DFT results

We ran hybrid DFT (HSE06) on V3Pd2Pt in P4/mmm (+0.8% uniaxial strain along [110]) and found that its density of states within about 0.2 eV of the Fermi level is 0.530 states/eV per atom, its energy relative to the unstrained cell is 0.398 meV/atom and its uniaxial stress, positive in tension is 1.244 GPa. When Nb2Co3Al3 intermetallic in P4mm, No. 99 (+2.25% [110] uniaxial strain, lateral dimensions fixed) is calculated with DFT (PBEsol), the density of states within about 0.2 eV of the Fermi level is 0.717 states/eV per atom, the energy relative to the unstrained cell is 6.228 meV/atom and the uniaxial stress, positive in tension is 6.776 GPa. When CoNi4Cu2 intermetallic in C2/m, No. 12 is calculated with OFR2, the density of states within about 0.2 eV of the Fermi level is 1.079 states/eV per atom, the spin polarisation near the Fermi level is -67.55 % and the largest spin moment on one atom is 1.801 μB. When InNi4 in Immm is calculated with DFT (PBEsol), the density of states within about 0.2 eV of the Fermi level is 1.213 states/eV per atom, the spin polarisation near the Fermi level is -48.33 % and the largest spin moment on one atom is 0.449 μB. When Ge7C in P-43m (+1.6% biaxial strain in the (111) plane, other dimensions held) is calculated with TPSS, the density of states within about 0.2 eV of the Fermi level is 0.090 states/eV per atom. When Ta8Co in I4/mmm is calculated with DFT (LDA), the density of states within about 0.2 eV of the Fermi level is 0.899 states/eV per atom. Experiment gives VFe (Pm-3m) an ordered moment of 0.91 μB (for Fe, ordered alloy, average Fe moment). We ran mTASK on VFe intermetallic in P4/mmm, No. 123 (remark: doubtful) and found that its density of states within about 0.2 eV of the Fermi level is 0.729 states/eV per atom, its mean Fermi velocity is 4.687 10⁵ m/s, its spin polarisation near the Fermi level is 3.90 % and its largest spin moment on one atom is 2.639 μB. When ZrTi2Se6 in C2/m is calculated with rev-vdW-DF2, the density of states within about 0.2 eV of the Fermi level is 0.243 states/eV per atom. When Ge3Si3C2 in Pm, No. 6 (biaxial ε_∥ = +1%, (001) plane) is calculated with GFN1-xTB (tight binding), the density of states within about 0.2 eV of the Fermi level is 0.144 states/eV per atom, the energy relative to the unstrained cell is 1.474 meV/atom and the mean in-plane stress, positive in tension is 1.364 GPa. We ran mTASK on zirconium disilicide in Cmcm, No. 63 (external pressure of 20 GPa) and found that its density of states within about 0.2 eV of the Fermi level is 0.150 states/eV per atom. When TiRhCoGa in F-43m is calculated with revTPSS (remark: not the ground state), the density of states within about 0.2 eV of the Fermi level is 0.387 states/eV per atom, the mean Fermi velocity is 3.222 10⁵ m/s, the spin polarisation near the Fermi level is 94.07 % and the largest spin moment on one atom is 0.956 μB. Measurements on unstrained Fe0.5Co0.5 (alloy) find a magnetic anisotropy constant of -0.0068 MJ/m³ (293 K, K1). Measurements on unstrained FeCo (Pm-3m) find an ordered moment of 2.9 μB (for Fe, ordered alloy, neutron diffraction and magnetometer). When CsCl-type FeCo (biaxial ε_∥ = +1.5%, (110) plane) is calculated with DFT (PBEsol), the density of states within about 0.2 eV of the Fermi level is 0.817 states/eV per atom, the mean Fermi velocity is 3.607 10⁵ m/s, the spin polarisation near the Fermi level is -62.30 %, the largest spin moment on one atom is 2.735 μB, the magnetocrystalline anisotropy (positive for an easy axis) is -0.026 meV/atom and the magnetocrystalline anisotropy per volume (positive for an easy axis) is -0.366 MJ/m³. When TiWMn4 in F-43m is calculated with DFT (LDA), the density of states within about 0.2 eV of the Fermi level is 1.618 states/eV per atom. When mercury sulfide in P3_121, No. 152 is calculated with DFT (LDA), the density of states within about 0.2 eV of the Fermi level is 0.370 states/eV per atom and the energy relative to the P3221 structure is 39.61 meV/atom. When iron arsenide (Fe3As) in P6_3/mmc, No. 194 (FM configuration) is calculated with WC, the density of states within about 0.2 eV of the Fermi level is 0.979 states/eV per atom, the spin polarisation near the Fermi level is -17.71 % and the largest spin moment on one atom is 2.120 μB. When Sc3FeSn intermetallic in Pm-3m, No. 221 is calculated with DFT (r2SCAN), the density of states within about 0.2 eV of the Fermi level is 0.690 states/eV per atom. We ran DFT (PBEsol) on Al2InN2P in P3m1, No. 156 and found that its density of states within about 0.2 eV of the Fermi level is 0.083 states/eV per atom. When ZrNb2N in P4/nmm is calculated with HSE12s, the density of states within about 0.2 eV of the Fermi level is 0.620 states/eV per atom. We ran r2SCAN+rVV10 on rubidium scandium bismuth sulfide (Rb2Sc2Bi2S) in I4/mmm, No. 139 and found that its density of states within about 0.2 eV of the Fermi level is 0.197 states/eV per atom. When RhPdNi2Ge2 in P4mm (+1.5% uniaxial strain along [100]) is calculated with DFT (PBEsol), the density of states within about 0.2 eV of the Fermi level is 0.398 states/eV per atom, the energy relative to the unstrained cell is 0.833 meV/atom and the uniaxial stress, positive in tension is 1.417 GPa. When Ba2NiP2 in I4/mmm (at 2 GPa) is calculated with DFT (PBEsol) (remark: doubtful: the average over energy may be far from the value at the Fermi level itself, and can even change the other way), the density of states within about 0.2 eV of the Fermi level is 0.911 states/eV per atom. We ran vdW-DF3-opt2 on Ta2W5 intermetallic in C2/m, No. 12 (biaxial ε_∥ = +3%, (001) plane) and found that its density of states within about 0.2 eV of the Fermi level is 0.440 states/eV per atom. We ran WC on Sc2SbSe in R-3m, No. 166 and found that its density of states within about 0.2 eV of the Fermi level is 0.503 states/eV per atom and its mean Fermi velocity is 4.711 10⁵ m/s. When Sc4IrCu3 in P4/mmm is calculated with r2SCAN+rVV10, the density of states within about 0.2 eV of the Fermi level is 0.649 states/eV per atom.